DFT results

monoclinic HfO<sub>2</sub>(-111) hydroxylated to 2.3 bridged and 2.3 terminal OH groups/nm², surface Hf atom (bonded to 6 O, and to O of the adsorbate; 2.0 Å below the adsorbate-free surface's top heavy atom) beside intact adsorbed acetone, coverage 0.76 per nm² | HSE06 ΔSCF on r2SCAN+rVV10 geometries (remark: its lab check passed, but had no case like this; its calibration, in a metal, may not carry over; a bond of the surface opens; less sure for a transition metal in a compound) | hafnium 4f7/2 ionisation energy referred to the adsorbate-free surface's vacuum level after calibration against a single measured line 21.29 eV
MoOF<sub>3</sub>/Mo(321) adsorption system | rev-vdW-DF2 (remark: this method missed its lab check) | adsorption energy E<sub>ads</sub> (negative = bound) -5.32 eV | E<sub>f</sub> (vs. Mo(s), HF(g), H<sub>2</sub>O(g), H<sub>2</sub>(g)) -5.25 eV
gaseous SnMe3(O2CH)⁻, doublet, rearranged, anion of: (formato)trimethyltin | ωB97X-D3(BJ) | shortest Sn–C interatomic distance 2.162 angstrom | shortest Sn–O interatomic distance 2.395 angstrom
bare monoclinic ZrO<sub>2</sub>(-111) substrate, ordered monolayer of the carboxylic acid C19H38O2 (R-COOH → RCOO* + H*, R = octadecyl, H* on a surface anion), 4.51 molecules per nm², 2 per cell | rev-vdW-DF2 (remark: this kind of calculation missed its lab check; such tilts were far too large) | mean θ<sub>tilt</sub> (tail axis to surface normal) 42 deg
antipolar o-HfO<sub>2</sub> (Pbca) with 3.12% Sr cation substitution compensated by 1.56% vacancies on the O sublattice, clamped to the polar phase's (111) plane at +2% biaxial strain, in its own lowest orientation, one quasi-random Hf31SrO63 cell | r2SCAN meta-GGA (remark: not checked against measurements) | energy relative to the polar orthorhombic Pca2_1 film -6.6 meV per formula unit
La on Hf's site in a stack of amorphous HfO2 and amorphous SiO2 between TiN(001) electrodes with 1.7 more O per nm², 2.9 Å from the electrode's outer plane at interface 1 (with the amorphous HfO2), at a site bonded to 1 N + 6 O, 8.6×10¹³ per cm² | GGA-PBEsol (remark: one site in one model; includes a wider rearrangement of the stack; only its sign was checked against measurements) | change in n-type Schottky barrier height, ΔSBH_n (positive with rising EWF) -0.07 eV
clean Co(0001), surface Co atom (bonded to 9 Co, and to Mg of the adsorbate; level with the adsorbate-free surface's top heavy atom; one of 3 alike) beside reacted MgCp2 (split into C5H5Mg (on Co) and C5H5 (on Co)), coverage 1.19 per nm² | RPBE ΔSCF on r2SCAN+rVV10 geometries (remark: its lab check passed, but had no case like this; other products may be lower; about the mean of a spin-split line) | E<sub>B</sub>(Co 2p3/2) − E<sub>B</sub>(substrate Co 2p3/2) -0.11 eV
Si<sub>27</sub>C<sub>18</sub>O<sub>45</sub>H<sub>54</sub> supercell representing low-k OSG (SiCOH) with 2 terminal methyls per 3 Si, reaction Si-O + HBr → Si-Br + H-O of one molecule with one Si-O bond, at one 1.62 Å bond picked as typical, with the attacked Si bonded to 3 O and 1 C, and the leaving O to 2 Si at an angle of 150° to the bond | PBE0-D3(BJ) on r2SCAN+rVV10 geometries (remark: barely checked against measurements; the glass is a bond-switching model; probably about 0.2 eV too low, to judge by coupled cluster on molecules) | energy of the transition state with respect to the separated reactants (free molecule and glass) 1.32 eV | barrier to reaction from the molecule's energetically most favourable state beside the bond 1.58 eV